| formula | space group | system | method | a-axis lattice constant [angstrom] | c [angstrom] | volumetric mass density [g/cc] | mean nearest-neighbor separation [angstrom] | minimum distance from In to its nearest neighbors [angstrom] | maximum distance from In to its first-shell neighbors [angstrom] |
|---|---|---|---|---|---|---|---|---|---|
| In6AlP5As2 | R3m, No. 160 | +3% biaxial strain parallel to (0001) | DFT-PBEsol | 4.277 | 70.12 | 4.578 | 2.544 | 2.546 | 2.633 |